Simulation summary

TaIrRhZn (I-4m2), +0.75% uniaxial strain along [001]
functional: PBEsol+DMFT
theoretical band gap: 0.00 eV

YAlO2S (P4mm)
functional: RS-DDH
theoretical band gap: 5.30 eV

anti-CdI2-type Ti2O, under uniaxial strain of +2% in the [1-100] direction
functional: GFN1-xTB (tight binding)
volume: 12.6 Å³/atom

NaBO2 (I-42d, no. 122)
functional: HLE17
electron effective mass: 0.58 m_e

Hf2ZnN (R-3m, no. 166)
functional: r2SCAN+D3(BJ)-ATM
volume: 15.3 Å³/atom

Sr2Li2AsPO8 (Amm2, no. 38)
functional: DFT-PBEsol
formation energy: -2.40 eV/atom

alpha′-Ag3In (Pm-3m)
functional: DFT-r2SCAN
lowest optical phonon at the zone centre (negative if imaginary): 89.33 cm⁻¹
electron-phonon coupling constant λ: 0.361
electrons' mean free path at 300 K: 16.65 nm

Cu2CdSiS2Se2 (Fmm2, no. 42)
functional: PBEsol+D3
formation energy: -0.45 eV/atom